{"compound": "amorphous InGaZnO4", "system": "O atom (bonded to 2 In and 2 Ga; 3.31 Å from the defect) at an O vacancy (charge 0; the missing O was bonded to 2 In, 1 Ga and 1 Zn; nearest metals In at 2.1 Å, Zn at 2.2 Å, In at 2.3 Å, Ga at 2.4 Å and Zn at 3.3 Å)", "method": "r²SCAN", "remark": "such values missed their lab check; a learned potential made the glass", "¹⁷O quadrupole coupling C_Q (eQV_zz/h) [MHz]": -2.88, "quadrupolar asymmetry parameter ηQ": 0.74}